DFT results

Crystal; System; Method; Remark; VDE of the anion (dissociated into weakly bound fragments) [eV]
gaseous AlBr3(SMe2); name: tribromo(dimethyl sulfide)aluminium; ωB97M-V//ωB97X-D3(BJ); "not checked against measurements; spin-contaminated"; 4.96